Computed values

## Bi2Se2ICl [P3m1]
r²SCAN+rVV10 shifted to the HSE06 gap results
RI at 589 nm (polarization ⊥ c): 3.56
index of refraction for c-polarized light (589 nm): 3.15